Computed values

monoclinic PdLaKO3 in C2/m, at a temperature of 300 K by r²SCAN -> frequency below which heat is carried in 100 nm grains (50%) 68 cm-1, frequency below which heat is carried in 100 nm grains (90%) 310 cm-1